Calculated properties

Within r2SCAN molecular dynamics, the recoil ejection of TiO from the surface of TiN(100) with 2 O substituted for each N at 5.6 per nm², from the bare surface (Ti at z_top − 1.77 Å (z_top = highest atom), TiO kicked as one unit along the outward normal with its shared ligands, bonded to the surface via 3 Ti-N, 2 Ti-O and 1 O-Ti, A = 0.71 nm², T = 0 K, 13.95 eV recoil, single trajectory) is found to have a greatest force pulling the TiO back of 4.96 eV/Å, a rise of the TiO at the greatest force of 1.06 Å, an angle of its flight from the normal (as the TiO comes clear) of 18 degrees, a kinetic energy of its lateral motion (as the TiO comes clear) of 0.25 eV, a kinetic energy of its rotation and vibration (as the TiO comes clear) of 1.11 eV and a kinetic energy of the slab (as the TiO comes clear) of 1.24 eV.